Computed values

PBEsol on HSE06 geometries run on 4H-SiC (space group P63mc), Cl on C's site next to Ga on Si's site, 4H polytype, charge -1, spin 1/2, on the hexagonal site of C and the hexagonal site of Si, about C1 symmetry, nucleus: Cl with 2 Si at 2.15 to 2.45 Å and 1 Ga at 2.32 Å, part of the defect, 2.45 Å from the atom with the most spin (remark: the isotropic part lacks core polarization; in a test radical the isotropic part was over 25% off the all-electron value) finished: ³⁵Cl isotropic hyperfine coupling constant = 10.8 MHz, anisotropic ³⁵Cl hyperfine parameter b (A∥ = a + 2b) = 2.46 MHz
HSE run on beta-Ga2O3 (space group C2/m), Cl on O's site next to Li on Ga's site, charge +1, spin 1, on the Ga site with 4 O at a mean 1.84 Å and the O site with 3 Ga at a mean 1.91 Å, about Cs symmetry, nucleus: Cl with 1 Li at 2.24 Å and 2 Ga at 2.35 Å, part of the defect, 3.01 Å from the atom with the most spin (remark: the isotropic part lacks core polarization; in a test radical the isotropic part was over 25% off the all-electron value) finished: ³⁵Cl isotropic hyperfine coupling constant = 1.64 MHz, anisotropic ³⁵Cl hyperfine parameter b (A∥ = a + 2b) = 1.79 MHz
DD-PBE0 on HSE06 geometries run on α-Al2O3, pair made of Y incorporated on the Al sublattice and Cl incorporated on the O sublattice, charge +2, spin 1/2, about C1 symmetry, nucleus: Cl with 3 Al at 2.15 to 2.25 Å and 1 Y at 2.55 Å, part of the defect, 6.12 Å from the atom with the most spin (remark: the isotropic part lacks core polarization) finished: ³⁵Cl isotropic hyperfine coupling constant = 0.45 MHz, anisotropic ³⁵Cl hyperfine parameter b (A∥ = a + 2b) = 0.41 MHz
PBEsol on HSE06 geometries run on m-ZrO2, pair made of Ta incorporated on the Zr sublattice and Cl incorporated on the O sublattice, charge 0, spin 1, on the O site with 3 Zr at a mean 2.09 Å, about C1 symmetry, nucleus: Cl with 1 Ta at 2.36 Å, 2 Zr at 2.44 to 2.61 Å and 3 O at 2.65 to 2.71 Å, part of the defect, 2.36 Å from the atom with the most spin (remark: the isotropic part lacks core polarization; in a test radical the isotropic part was over 25% off the all-electron value) finished: ³⁵Cl isotropic hyperfine coupling constant = -2.02 MHz, anisotropic ³⁵Cl hyperfine parameter b (A∥ = a + 2b) = -0.80 MHz